TiO₂ (anatase, 8 f.u.) with 1 of the Ti sites occupied by Ca and 1 of the O sites vacant, lowest arrangement found, stress-free, space group Cm
functional: HSE06 on r2SCAN+rVV10 geometries
remark: not checked against measurements; the anatase cell is probably only metastable
calculated band gap Eg: 3.9 eV